DFT results

MoOF2 in Immm, no. 71 was studied in r²SCAN+U+rVV10, where its total magnetic moment per atom equals 0.0 μB/atom.
The (110) facet of AlTl2F5 in Cmcm, no. 63 (top layer half a layer of Tl, then 2 F, from the bulk band edges) was studied in hybrid DFT (HSE06), where its VBM depth below vacuum equals 6.7 eV.
The (10-10) facet of AuEuAs in P6_3/mmc, no. 194 (top layer half a layer of Eu, then AuAs) was studied in DFT (r2SCAN), where its direction-averaged surface stress (tensile positive) equals -0.2 N/m.
The (111) facet of B20 iron germanide in P2_13, no. 198 (top layer Fe, then Ge) was studied in DFT (r2SCAN), where its electron work function equals 4.3 eV.